Computed values

With r2SCAN, we obtain for O on P's site next to Sn on In's site in zinc-blende InP (F-43m) (charge 0) (remark: such values missed their lab check, which had only other elements; one k-point can split like atoms by about 0.3 eV) an initial-state In 3d core-level binding-energy shift relative to the perfect crystal, averaged over 3 atoms 2.7 Å from the defect center of 0.32 eV, an initial-state P 2p core-level binding-energy shift relative to the perfect crystal, averaged over 3 atoms 3.6 Å from the defect center of 0.01 eV, an initial-state P 2p core-level binding-energy shift relative to the perfect crystal, averaged over 5 atoms 4.1 Å from the defect center of 0.08 eV, an initial-state In 3d core-level binding-energy shift relative to the perfect crystal, averaged over 5 atoms 4.5 Å from the defect center of 0.02 eV and an initial-state P 2p core-level binding-energy shift relative to the perfect crystal, averaged over 3 atoms 4.8 Å from the defect center of -0.05 eV.